{"compound": "ordered Mg0.75Cd0.25Te", "space_group": "P-43m", "system": "Te-on-Cd antisite (Te_Cd)", "method": "r2SCAN+rVV10 with HSE06 band edges", "charge-state transition level (-1/-2) referenced to the VBM [eV]": 1.97, "charge-state transition level (-1/-2) under the CBM [eV]": 0.79}
{"compound": "BiScO4", "space_group": "Cmmm", "system": "Sn dopant on a Bi site (Sn_Bi)", "method": "r2SCAN with HSE06 band edges", "remark": "further charges may be stable", "charge-state transition level (0/-1) referenced to the VBM [eV]": 0.63, "charge-state transition level (0/-1) under the CBM [eV]": 1.12}
{"compound": "K2Mg2AsP", "space_group": "P4mm", "system": "C dopant on an As site (C_As)", "method": "DD-RSH-CAM", "charge-state transition level (+1/0) referenced to the VBM [eV]": 0.56, "charge-state transition level (+1/0) under the CBM [eV]": 2.13, "charge-state transition level (0/-1) referenced to the VBM [eV]": 1.54, "charge-state transition level (0/-1) under the CBM [eV]": 1.15}
{"compound": "RbZn(HSeO3)2Cl", "space_group": "P2/c", "system": "F dopant on an O site (F_O), 4g (0.03, 0.22, 0.93)", "method": "r2SCAN with HSE06 band edges", "charge-state transition level (+1/0) referenced to the VBM [eV]": 2.56, "charge-state transition level (+1/0) under the CBM [eV]": 3.34, "charge-state transition level (0/-1) referenced to the VBM [eV]": 3.32, "charge-state transition level (0/-1) under the CBM [eV]": 2.59}
{"compound": "Al5C3N", "space_group": "P63/mmc", "system": "Ni on Al's site, site 4f at 1/3 2/3 0.05", "method": "HSE06", "charge-state transition level (0/-1) referenced to the VBM [eV]": 0.36, "charge-state transition level (0/-1) under the CBM [eV]": 1.96, "charge-state transition level (-1/-2) referenced to the VBM [eV]": 1.37, "charge-state transition level (-1/-2) under the CBM [eV]": 0.95}
{"compound": "Ca4SiN4", "space_group": "P21/c", "system": "Al on Si's site", "method": "r2SCAN with HSE06 band edges", "remark": "further charges may be stable", "charge-state transition level (0/-1) referenced to the VBM [eV]": 0.73, "charge-state transition level (0/-1) under the CBM [eV]": 1.74}
{"compound": "alpha-Al2O3", "space_group": "R-3c", "system": "C on O's site next to C on O's site", "method": "PBE0", "remark": "C_O–C_O(+4) may not be converged; the host may rearrange around C_O–C_O(+4); a level of C_O–C_O may be missing", "charge-state transition level (+4/+2) referenced to the VBM [eV]": 1.95}
{"compound": "ordered MgTe0.5Se0.5", "space_group": "I-42d", "system": "missing Se atom (v_Se)", "method": "DD-RSH-CAM", "charge-state transition level (+2/0) referenced to the VBM [eV]": 2.14, "charge-state transition level (+2/0) under the CBM [eV]": 1.88, "charge-state transition level (0/-1) referenced to the VBM [eV]": 3.52, "charge-state transition level (0/-1) under the CBM [eV]": 0.50}
{"compound": "beta-Si3N4", "system": "Al–Mg defect pair (Al_Si–Mg_Si)", "method": "HSE06", "remark": "the host may rearrange around Al_Si–Mg_Si(+1)", "charge-state transition level (+1/0) referenced to the VBM [eV]": 0.02, "charge-state transition level (+1/0) under the CBM [eV]": 5.76}
{"compound": "Sr3Al2P4", "space_group": "C2/c", "system": "O dopant on a P site (O_P), on the 8f position with (x, y, z) = (0.16, 0.08, 0.58)", "method": "HSE06", "remark": "further charges may be stable", "charge-state transition level (+1/-1) referenced to the VBM [eV]": 1.74, "charge-state transition level (+1/-1) under the CBM [eV]": 0.24}
{"compound": "α-Li3BO3", "system": "Si dopant on a B site (Si_B)", "method": "HSE06", "charge-state transition level (+1/-1) referenced to the VBM [eV]": 4.90, "charge-state transition level (+1/-1) under the CBM [eV]": 2.37}
{"compound": "wurtzite AlN", "space_group": "P63mc", "system": "B on Al's site next to interstitial N", "method": "PBE0", "charge-state transition level (+3/+2) referenced to the VBM [eV]": 0.75, "charge-state transition level (+2/+1) referenced to the VBM [eV]": 1.65, "charge-state transition level (+1/0) referenced to the VBM [eV]": 2.01, "charge-state transition level (0/-1) referenced to the VBM [eV]": 3.13}
{"compound": "BaMgO2", "space_group": "P4/nmm", "system": "Al on Mg's site", "method": "HSE06", "charge-state transition level (+1/0) referenced to the VBM [eV]": 4.17, "charge-state transition level (+1/0) under the CBM [eV]": 0.02}
{"compound": "Ca2BiO2(AsO4)", "space_group": "Cmc21", "system": "O interstitial (O_i)", "method": "r2SCAN with HSE06 band edges", "remark": "further charges may be stable", "charge-state transition level (+1/0) referenced to the VBM [eV]": 0.63, "charge-state transition level (+1/0) under the CBM [eV]": 3.90, "charge-state transition level (0/-2) referenced to the VBM [eV]": 1.71, "charge-state transition level (0/-2) under the CBM [eV]": 2.81}
{"compound": "HfZrO4", "space_group": "Pc", "system": "Ga on Hf's site next to Si on Hf's site, an ordered alloy", "method": "HSE06", "remark": "the host may rearrange around Ga_Hf–Si_Hf(+1); the host may rearrange around Ga_Hf–Si_Hf(+2)", "charge-state transition level (+2/+1) referenced to the VBM [eV]": 0.53, "charge-state transition level (+2/+1) under the CBM [eV]": 5.05}
{"compound": "BiBO3", "space_group": "P21/c", "system": "missing O atom (v_O), Wyck. 4e, frac. coords [0.26, 0.02, 0.36]", "method": "HSE06", "remark": "further charges may be stable", "charge-state transition level (+2/0) referenced to the VBM [eV]": 2.79, "charge-state transition level (+2/0) under the CBM [eV]": 1.64, "charge-state transition level (0/-2) referenced to the VBM [eV]": 3.34, "charge-state transition level (0/-2) under the CBM [eV]": 1.09}
{"compound": "BaPtCl6", "space_group": "C2/c", "system": "missing Ba atom (v_Ba)", "method": "r2SCAN+rVV10 with HSE06 band edges", "charge-state transition level (-1/-2) referenced to the VBM [eV]": 1.71, "charge-state transition level (-1/-2) under the CBM [eV]": 1.39}
{"compound": "3C-SiC", "space_group": "F-43m", "system": "B–B defect pair (B_C–B_Si)", "method": "r2SCAN", "charge-state transition level (+1/0) referenced to the VBM [eV]": -0.08, "charge-state transition level (0/-1) referenced to the VBM [eV]": 1.08, "charge-state transition level (-1/-2) referenced to the VBM [eV]": 1.49}
{"compound": "Ag2SiTe3", "space_group": "Cc", "system": "Te vacancy, site 4a at 0.39 0.42 0.11", "method": "r2SCAN+rVV10 with HSE06 band edges", "charge-state transition level (0/-1) referenced to the VBM [eV]": 0.95, "charge-state transition level (0/-1) under the CBM [eV]": 0.16}
{"compound": "CaCuAs", "space_group": "P63/mmc", "system": "missing Cu atom (v_Cu)", "method": "HSE06", "charge-state transition level (0/-1) referenced to the VBM [eV]": 0.00, "charge-state transition level (0/-1) under the CBM [eV]": 0.52}
{"compound": "C", "space_group": "Fd-3m", "system": "Be–Be defect pair (Be_C–Be_C)", "method": "HSE06", "charge-state transition level (+1/0) referenced to the VBM [eV]": 0.19, "charge-state transition level (+1/0) under the CBM [eV]": 5.12, "charge-state transition level (0/-1) referenced to the VBM [eV]": 1.22, "charge-state transition level (0/-1) under the CBM [eV]": 4.09, "charge-state transition level (-1/-2) referenced to the VBM [eV]": 1.72, "charge-state transition level (-1/-2) under the CBM [eV]": 3.59}
{"compound": "Sr3As4", "space_group": "Fdd2", "system": "missing As atom (v_As), 16b position, fractional coordinates 0.09, 0.33, 0.48", "method": "DD-RSH-CAM", "remark": "further charges may be stable", "charge-state transition level (+1/0) referenced to the VBM [eV]": 1.17, "charge-state transition level (+1/0) under the CBM [eV]": 0.03}
{"compound": "ordered GaAs0.75P0.25", "space_group": "P-43m", "system": "H interstitial (H_i)", "method": "HSE06", "charge-state transition level (+1/-1) referenced to the VBM [eV]": 1.13, "charge-state transition level (+1/-1) under the CBM [eV]": 0.54}
{"compound": "Ti2Ni2GaSb", "space_group": "I-42d", "system": "missing Ni atom (v_Ni)", "method": "r2SCAN with HSE06 band edges", "charge-state transition level (+2/+1) referenced to the VBM [eV]": 0.07, "charge-state transition level (+2/+1) under the CBM [eV]": 0.65, "charge-state transition level (+1/0) referenced to the VBM [eV]": 0.21, "charge-state transition level (+1/0) under the CBM [eV]": 0.50}